First-principles data

compound	system	method	remark	log10 reaction rate (s⁻¹ per free site, from gas, 1 Torr, 25 °C)	log10 reaction rate (s⁻¹ per free site, from gas, 1 Torr, 250 °C)	log10 reaction rate (s⁻¹ per free site, from gas, 1 Torr, 600 °C)
dimerized Si(100)-(2×1) with one terminal Si-Cl bond per dimer atom	etch step Cl2(g) → Cl (on the site's neighbour Si and the site's own Sn) + Cl (on the site's own Sn), with the surface's Si-Sn (the named bond) parted (the first reaction of Cl2 near the Sn-Si back bond of (*Si)2SnCl2; once the site has reacted with 1 Cl2; Sn in place of the reacting Si atom), simulation cell of 1.18 nm²	transition-state theory on RPBE//r2SCAN+rVV10	r2SCAN+rVV10 missed its lab check on barriers; a higher saddle may lie on the way; another bond may react more easily; includes the strain of a crowded layer	-25.1	-13.3	-6.9